Computed values

## rhombohedral lanthanum aluminate (R-3c, No. 167), pair made of a nitrogen dopant on an oxygen site and a nitrogen dopant on an oxygen site, ground-state structure at each charge state q
r2SCAN results
remark: rough, as the host's stress is far from linear; depends on the cell's size; not checked against measurements
lowest of the three principal elastic dipole components, charge +4, Fermi level pinned to the VBM (positive = lattice dilation): 20.1 eV
intermediate principal component of the defect elastic dipole in charge state +4, Fermi energy at the valence-band maximum, positive for a defect that expands the host: 23.4 eV
maximum eigenvalue of the elastic dipole tensor P_ij for q = +4 and E_F = E_VBM (positive = expansive): 29.3 eV